A N dopant on an O site (site 2 of 2) in orthorhombic LuH₂O₂Cl (Pnma) (12.5% N substitution) was studied in B1WC, where its theoretical widest gap near the Fermi level equals 2.924 eV, its theoretical gap between filled and empty levels equals 2.122 eV, its net spin moment of the cell equals 1 μB and its largest spin moment on one atom equals 0.515 μB.